DFT results

We ran PBE0-D3(BJ) on the gas-phase reaction PH2Et → PH3 + C2H4 (remark: not checked against measurements) and found that its 298 K reaction enthalpy is 116.1 kJ/mol and its entropy of reaction at 298 K and 1 bar is 140 J/(mol K).
When the reaction O-[C5H15N2Si]* + Ru(EtCp)2 → O-Ru(EtCp)* + [C5H15N2Si]EtCp (Ru(EtCp)2 = bis(ethylcyclopentadienyl)ruthenium) at a full inhibitor layer of tris(dimethylamino)(methyl)silane (bound by SiMe(NMe2)3 + H* → SiC5H15N2* + C2H7N; 1.4 per nm²) on a-SiO2 with an OH site density of 4.1 sites/nm² (A = 1.45 nm², P = 10 Pa) is calculated with transition-state theory on HSE06-D3(BJ)//r2SCAN+rVV10 (remark: not checked against measurements; from a constrained structure, not a true saddle; one patch of a glass that a learned potential made; the slab has a lower form; with estimated vibrations), the log10 of the first-order rate constant for reaction of the adsorbed species, in s⁻¹, at 250 °C is -38.9.